Computed values

Li2PbF6 [P4_2/mnm, tetragonal] / r2SCAN+rVV10 / density: 5.33 g/cm³ / energy above competing phases: 21 meV/atom / cohesive energy: 3.92 eV/atom
Hg(BF4)F [C2/c, monoclinic] / r2SCAN meta-GGA / density: 4.88 g/cm³ / energy above competing phases: 4 meV/atom / cohesive energy: 4.02 eV/atom
ScZr2Po3Te3 [P-31m, trigonal] / r2SCAN+rVV10 / density: 7.15 g/cm³ / energy above competing phases: 31 meV/atom / cohesive energy: 4.40 eV/atom / states at Fermi level: 0.26 per eV per atom
LaYS3 [Pnma, orthorhombic] / r2SCAN+rVV10 / density: 4.29 g/cm³ / energy above competing phases: 26 meV/atom / cohesive energy: 6.04 eV/atom
Cs2Cu7Se6 [C222, orthorhombic] / r2SCAN meta-GGA / density: 5.84 g/cm³ / cohesive energy: 3.38 eV/atom / states at Fermi level: 0.276 per eV per atom
BaScSb [I4/mmm, tetragonal] / DFT (PBE) / density: 5.05 g/cm³ / energy above competing phases: 50 meV/atom / cohesive energy: 3.71 eV/atom / states at Fermi level: 0.91 per eV per atom
Pd5B [Cmcm, orthorhombic] / r2SCAN meta-GGA / density: 11.09 g/cm³ / cohesive energy: 4.62 eV/atom / states at Fermi level: 0.528 per eV per atom
ordered CsI0.25Cl0.75 [Im-3m, cubic] / r2SCAN+rVV10 / density: 4.19 g/cm³ / energy above competing phases: 45 meV/atom / cohesive energy: 3.22 eV/atom
MgAl2Si2 [P-3m1, trigonal] / r2SCAN meta-GGA / density: 2.34 g/cm³ / energy above competing phases: 38 meV/atom / cohesive energy: 3.67 eV/atom / states at Fermi level: 0.13 per eV per atom
Ag4TiTe4 [P-43m] / r2SCAN+rVV10 / density: 6.37 g/cm³ / cohesive energy: 3.34 eV/atom
Er2Fe2Tl [Cmmm, orthorhombic] / r2SCAN meta-GGA / density: 10.36 g/cm³ / states at Fermi level: 0.578 per eV per atom
TaON [R-3m, rhombohedral] / r2SCAN+D4 / density: 9.92 g/cm³ / energy above competing phases: 392 meV/atom
rhombohedral TmOF / r2SCAN meta-GGA / density: 9.13 g/cm³ / energy above competing phases: 10 meV/atom; vs measured: TmOF (phase not stated): density 8.93 g/cm³
Cs3C8 [P-6m2, hexagonal] / r2SCAN+rVV10 / density: 2.49 g/cm³ / energy above competing phases: 21 meV/atom / cohesive energy: 5.87 eV/atom / states at Fermi level: 0.44 per eV per atom
SmCo2B2 [C2/c, monoclinic] / r2SCAN meta-GGA / density: 7.96 g/cm³ / states at Fermi level: 0.532 per eV per atom
CaHoAl6 [P-6m2] / r2SCAN meta-GGA / density: 3.83 g/cm³ / energy above competing phases: 35 meV/atom / states at Fermi level: 0.39 per eV per atom
Mg2Pt2BiSb [P21/m] / r2SCAN meta-GGA / density: 10.06 g/cm³ / energy above competing phases: 210 meV/atom / cohesive energy: 3.76 eV/atom / states at Fermi level: 0.34 per eV per atom
LiZn2GaO4 [Cmc2_1, orthorhombic] / r2SCAN meta-GGA / density: 5.02 g/cm³ / energy above competing phases: 4 meV/atom / cohesive energy: 4.26 eV/atom
Cu3Au-type LiAu3 / DFT (PBE) / density: 14.83 g/cm³ / energy above competing phases: -96 meV/atom / cohesive energy: 3.06 eV/atom / states at Fermi level: 0.32 per eV per atom
HfNb2B4 [Immm] / r2SCAN meta-GGA / density: 8.99 g/cm³ / energy above competing phases: 12 meV/atom / cohesive energy: 7.22 eV/atom / states at Fermi level: 0.14 per eV per atom
LuAgTe2 [R-3m, rhombohedral] / r2SCAN+rVV10 / density: 7.97 g/cm³ / energy above competing phases: 61 meV/atom / cohesive energy: 4.11 eV/atom; vs measured: LuAgTe2 (trigonal, CuScS2 type, P3m1): density 8.06 g/cm³ (X-ray)
SrTa2O6 [P4/mmm] / r2SCAN meta-GGA / density: 7.35 g/cm³ / energy above competing phases: 27 meV/atom
PtNbS2 [P-6m2] / DFT (PBE) / density: 8.31 g/cm³ / energy above competing phases: 131 meV/atom / cohesive energy: 5.41 eV/atom / states at Fermi level: 0.37 per eV per atom
UPt3Ge [P4mm, tetragonal] / r2SCAN meta-GGA / density: 15.72 g/cm³ / energy above competing phases: -24 meV/atom / cohesive energy: 6.08 eV/atom / states at Fermi level: 0.38 per eV per atom
Ba2Bi [I4/mmm, tetragonal] / DFT (PBE) / density: 5.83 g/cm³ / energy above competing phases: 25 meV/atom / cohesive energy: 2.90 eV/atom / states at Fermi level: 0.58 per eV per atom
NaTl2O2F3 [Pmmn, orthorhombic] / DFT (PBE) / density: 7.09 g/cm³ / energy above competing phases: 83 meV/atom / cohesive energy: 3.35 eV/atom
Sc2Ni2Cl [P63/mmc] / r2SCAN meta-GGA / density: 4.40 g/cm³ / energy above competing phases: 209 meV/atom / cohesive energy: 4.54 eV/atom / states at Fermi level: 1.05 per eV per atom
MgSnI4 [P-3m1, trigonal] / r2SCAN+rVV10 / density: 4.83 g/cm³ / energy above competing phases: 15 meV/atom / cohesive energy: 2.71 eV/atom
Sr3O(CO4) [Pnma] / r2SCAN meta-GGA / density: 4.84 g/cm³ / energy above competing phases: 69 meV/atom / cohesive energy: 5.64 eV/atom
K2Zn3S4 [Ibam, orthorhombic] / r2SCAN meta-GGA / density: 3.26 g/cm³ / energy above competing phases: -4 meV/atom / cohesive energy: 3.14 eV/atom
Mg6Cd2Sn [P-62m, hexagonal] / r2SCAN meta-GGA / density: 4.11 g/cm³ / cohesive energy: 1.83 eV/atom / states at Fermi level: 0.341 per eV per atom
Cs2ZnO2 [I4/mmm, tetragonal] / r2SCAN meta-GGA / density: 4.49 g/cm³ / energy above competing phases: 35 meV/atom / cohesive energy: 3.09 eV/atom